First-principles data

r2SCAN+rVV10 run on Sn2TeSe6 in C2/m finished: elastic constant (C11) = 38.2 GPa, elastic constant (C12) = 21.6 GPa, elastic constant (C13) = 27.4 GPa, elastic constant (C22) = 102 GPa, elastic constant (C23) = 18.0 GPa, elastic constant (C33) = 52.6 GPa
r2SCAN+rVV10 run on BaLiRb2Br5 in Cmc21 finished: electron density of states mass = 1.5 m_e, effective density of conduction states at 300 K = 4.4e+19 per cm³, distance to the next conduction band = 0.15 eV, hole mass = 10 m_e, hole density of states mass = 8.6 m_e, effective density of valence states at 300 K = 6.3e+20 per cm³
DFT (r2SCAN) run on Zn4Pd2Hf3 in C2/m finished: unscreened plasma energy of free electrons = 4.13 eV, least unscreened plasma energy over polarisations = 3.31 eV, lowest plasmon = 14.93 eV, plasmonic quality −ε1/ε2 at 633 nm = 0.13, sunlight absorbed by an opaque piece = 39 %, daylight through a 10 nm film = 20 %
DFT (r2SCAN) run on Th3LaS4 in Cmmm finished: calculated band gap = 0.00 eV
r2SCAN shifted to the HSE06 gap run on ZrTlCs2OF5 in I4mm finished: onset of direct absorption at 1 per μm = 5.62 eV, calculated onset above band gap = 0.27 eV, onset of direct absorption at 10 per μm = 5.82 eV, direct absorption at 589 nm = 0.00 per μm, efficiency of an ideal solar cell 0.5 μm thick by direct absorption = 0.0 %
r2SCAN+rVV10 run on Tl6MnTaS8 in P-43m finished: energy of formation = -0.62 eV/atom
r2SCAN+U run on cubic strontium nickel molybdate finished: highest NQR line (O) = 0.489 MHz
DFT (r2SCAN) run on Sn3NiZr5 in P63/mcm (remark: metallic, and in good metals electrons carry most of the heat) finished: bulk over shear modulus = 1.83, longitudinal sound speed = 5.16 km/s, transverse sound speed = 2.90 km/s, mean sound speed = 3.23 km/s, Debye temperature = 348 K, minimum lattice thermal conductivity = 0.80 W/(m K)
DFT (r2SCAN) run on Sn3CaS4 in Cmmm finished: mean Bader basin volume (Ca) = 13.6 Å³, mean Bader basin volume (Sn) = 22.4 Å³, mean Bader basin volume (S) = 28.6 Å³
DFT (r2SCAN) run on Cu2TiHfGe4 in P4mm finished: volume = 15.5 Å³/atom
r2SCAN+rVV10 run on Rh3PdTe8 in C2/m finished: plasma frequency = 4.53 eV, rms Fermi velocity = 6.56 ×10⁵ m/s, resistivity times mean free path = 16.9 ×10⁻¹⁶ Ω m², lowest plasma frequency = 3.73 eV, highest plasma frequency = 5.01 eV, resistivity times mean free path along best axis = 14.1 ×10⁻¹⁶ Ω m²
DFT (r2SCAN) run on Ga4Au3Sr in P4/mmm finished: states at the Fermi level per eV per atom of its element (Sr 4d) = 0.36, states at the Fermi level per eV per atom of its element (Au 5d) = 0.081, states at the Fermi level per eV per atom of its element (Ga 4s) = 0.067, states at the Fermi level per eV per atom of its element (Ga 4p) = 0.36
DFT (r2SCAN) run on V3PtO9 in C2/c finished: mean Bader basin volume (Pt) = 12.8 Å³, mean Bader basin volume (V) = 7.9 Å³, mean Bader basin volume (O) = 16.7 Å³
r2SCAN+rVV10 run on La2GeSb4 in P-4m2 finished: states at Fermi level with spin-orbit coupling = 0.33 per eV per atom
DFT (r2SCAN) run on AgPd2 in C2/m finished: resistivity times mean free path along worst axis = 15.2 ×10⁻¹⁶ Ω m²
DFT (r2SCAN) run on Ag2BiScS4 in P2/m finished: shear modulus = 17.0 GPa, Young's modulus = 47.3 GPa, Poisson ratio = 0.39, density = 5.93 g/cm³, hydrostatic bulk modulus = 66.8 GPa, universal anisotropy index = 4.0